Computed values

SnSrHf$_{2}$O$_{6}$ (Pmm2) by MACE-MPA-0 (machine-learned potential) → shear modulus (VRH average) 65.23 GPa, E$_{Hill}$ 169.1 GPa, ν$_{H}$ 0.296, isotropic aggregate V$_{P}$ 5.456 km s⁻¹, shear sound speed (polycrystalline) 2.937 km s⁻¹, θ$_{D}$ from elastic constants 400.6 K
Sn$_{2}$GePb (Pm) by LAK → calculated band-gap energy 0.00 eV
GaAlN2 (P3m1), +2% biaxial strain in the (0001) plane by GW (G₀W₀@PBE) → calculated band-gap energy 4.02 eV
TaZrN$_{2}$ (P3m1), under 4.5 GPa by PBE → volume 13.9 Å³ per atom
Ti$_{2}$Fe$_{4}$SnC (P4/mmm) by PBEsol (remark: doubtful: it includes the strain energy of another functional's geometry) → formation energy from the elements 0.17 eV/atom
InGaP$_{2}$ (P3m1), biaxially strained by +0.8% in the (0001) plane by PBEsol → ε$_{⊥}$ (normal to the (0001) plane) -0.368 %
InAl$_{2}$Sb$_{3}$ (P3m1), under 4.5 GPa by r²SCAN → average electron effective mass 0.32 m_e
NbRuMo (P3m1) by MACE-MPA-0 (machine-learned potential) → volume 16.0 Å³ per atom